Compound & Symmetry & System & experiment & Method & Remark & Result \\
\hline
ordered In$_{0.4}$Ga$_{0.4}$Al$_{0.2}$P & Cm, #8 & arsenic-for-phosphorus substitution (As$_{P}$) (next to 1 Al and 3 Ga), 1 in 15 & - & r2SCAN & - & lattice constant a 13.22 Å; lattice constant b 3.989 Å; lattice constant c 9.795 Å; mean distance from the doped site to its 4 nearest neighbours 2.462 Å; change in volume per atom 0.756 % \\
Cu3Au-type SnPd$_3$ & - & (1 1 1)-oriented surface, 6.9 Å film & - & LDA & - & work function 5.08 eV \\
NbMoS2Se2 & P3m1 & neutral Se vacancy (next to 3 Nb), 24-atom cell, from the pure elements & - & r2SCAN+D3(BJ) & - & formation energy 2.19 eV \\
Pd-Pt compound PdPt & P4/nmm, #129 & - & - & LDA & - & density of states within about 0.2 eV of the Fermi level 1.868 states/eV per atom \\
Pd-Fe compound PdFe & R-3m, #166 & (11-20)-oriented surface, 8.1 Å film & - & PBE & - & density of states within about 0.2 eV of the Fermi level 0.879 states/eV per atom; spin polarisation near the Fermi level -69.22 %; largest spin moment on one atom 3.024 μB \\
Pd & Fm-3m & - & - & PBE & doubtful & density of states within about 0.4 eV of the Fermi level 1.606 states/eV per atom \\
copper cadmium titanium sulfide (Cu$_2$CdTiS$_4$) & I-42m, #121 & - & - & PBEsol & - & elastic constant C33 100.3 GPa; elastic constant C44 20.73 GPa \\
ordered Cd$_{0.5}$Hg$_{0.5}$S & R3m, #160 & (11-20)-oriented surface, 4.1 Å film & - & HSE06@PBE & - & theoretical band gap 2.49 eV \\
lutetium disilicate & C2/m, #12 & (1 1 0)-oriented surface, 15.8 Å film & - & PBEsol & - & surface energy 1.07 J/m2 \\
NaSi2N3 & Cm & neutral N vacancy (3-fold site), 36-atom cell & - & PBEsol & doubtful: it relaxed to a cell whose proportions differ from the given one's by over 8% & net spin moment of the cell 0.999 μB; largest spin moment on one atom 0.146 μB \\
hafnium(IV) silicate & P-6m2, #187 & nitrogen-for-oxygen substitution (N$_{O}$) (next to 1 Si), 1 in 24 & - & PBEsol & - & net spin moment of the cell 1 μB; largest spin moment on one atom 0.492 μB \\
ordered Ge$_{0.7}$Si$_{0.3}$ & Cm, #8 & gallium-for-silicon substitution (Ga$_{Si}$) (site 2 of 3), 1 in 9 & - & PBEsol & doubtful: it includes the strain energy of another functional's geometry & substitution energy 0.12 eV \\
Mo-Ga compound Mo$_2$Ga$_5$ & P4/mbm, #127 & - & - & PET-OMat-S (machine-learned potential) & - & elastic constant C11 -13.06 GPa; elastic constant C12 287.6 GPa; elastic constant C13 75.71 GPa; elastic constant C33 244.9 GPa; elastic constant C44 44.84 GPa \\
theta-aluminum(III) oxide & - & (1 1 0)-oriented surface, 5.7 Å film & Al2O3 (phase not stated): mean surface energy = 0.905 J/m² (polycrystal) & rigid-ion Morse (force field) & - & surface energy 2.60 J/m2 \\
WMo & Cmmm & (010) surface, 4.5 Å film & - & PBE & - & surface energy 2.92 J/m2 \\
ScZnAlO4 & R3m & (11-20) surface, 4.8 Å film & - & PBE & doubtful: it includes the strain energy of another functional's geometry & surface energy 1.22 J/m2 \\
Sb$_6$SSe$_4$Te$_4$ & - & silicon-for-antimony substitution (Si$_{Sb}$) (site 3 of 4) in a sheet, 16.7% Si & - & PBEsol & doubtful & net spin moment of the cell 0.219 μB; largest spin moment on one atom 0.033 μB \\
wurtzite cadmium monosulfide & - & neutral interstitial lithium atom (Li$_{i}$), 36-atom cell, Cd-rich & - & PBEsol & doubtful: it includes the strain energy of another functional's geometry & formation energy -0.33 eV \\
Al$_5$B$_2$P$_7$ & Cm, #8 & neutral phosphorus vacancy (V$_{P}$) (next to 2 B), 28-atom cell & - & r2SCAN & - & net spin moment of the cell 1.002 μB; largest spin moment on one atom 0.161 μB \\
lithium yttrium sulfide (LiYS$_2$) & R-3m, #166 & neutral lithium vacancy (V$_{Li}$), 28-atom cell, from the pure elements & - & PET-MAD-S 1.6 (machine-learned potential) & - & formation energy 3.40 eV \\
Ga2TeSe & R3m & - & - & PET-OMat-S+D3(BJ) (machine-learned potential) & - & volume 27.0 Å³/atom \\
iridium cobalt silicide (IrCo$_3$Si$_4$) & R3, #146 & platinum-for-iridium substitution (Pt$_{Ir}$), 1 in 4 & - & r2SCAN & - & lattice constant a 6.344 Å; lattice constant c 7.809 Å; mean distance from the doped site to its 13 nearest neighbours 2.610 Å; change in volume per atom 0.330 % \\
bcc elemental iron & Im-3m, #229 & - & ordered moment = 2.18 μB (for Fe, net of 3d and 4s parts, neutron diffraction) & PBEsol & - & density of states within about 0.2 eV of the Fermi level 0.960 states/eV per atom; mean Fermi velocity 3.987 10⁵ m/s; spin polarisation near the Fermi level 47.42 %; largest spin moment on one atom 2.185 μB \\
trigonal elemental selenium & - & neutral interstitial hydrogen atom (H$_{i}$), 27-atom cell, from the pure elements & - & PBEsol & doubtful & formation energy 0.68 eV \\
ReMoS$_2$Te$_2$ & Imm2, #44 & neutral sulfur on the molybdenum site (S$_{Mo}$), 24-atom cell, from the pure elements & - & r2SCAN & - & formation energy 3.41 eV \\
titanium molybdenum nitride (TiMoN$_2$) & P-6m2, #187 & carbon-for-nitrogen substitution (C$_{N}$), 1 in 18 & - & LDA & - & lattice constant a 2.829 Å; lattice constant c 5.498 Å; mean distance from the doped site to its 6 nearest neighbours 2.139 Å; change in volume per atom 0.348 % \\
Ti-Ta-Al compound TiTaAl$_4$ & Amm2, #38 & tungsten-for-tantalum substitution (W$_{Ta}$), 1 in 6 & - & PBE & - & density of states within about 0.4 eV of the Fermi level 0.461 states/eV per atom \\
Sr2ZrSnO6 & Fm-3m & - & - & PBEsol & - & formation energy -2.86 eV/atom \\
NbSiC$_2$ & Cm, #8 & - & - & PBEsol & doubtful: it includes the strain energy of another functional's geometry & formation energy 0.04 eV/atom \\
β-zirconium chloronitride & - & atomically thin sheet, 2 layers & - & vdW-DF-cx & - & electron affinity 4.81 eV \\
BiSb$_3$S$_3$Te$_3$ & R3m, #160 & phosphorus-for-tellurium substitution (P$_{Te}$) (next to 3 Sb), 8.33% P & - & PBE+D3(BJ) & - & lattice constant a 4.077 Å; lattice constant c 56.94 Å; mean distance from the doped site to its 3 nearest neighbours 2.638 Å; change in volume per atom -1.773 % \\
PtSn4-type Sn$_4$Ir & - & (1 1 0)-oriented surface, 11.3 Å film & - & PBE & - & work function 4.13 eV \\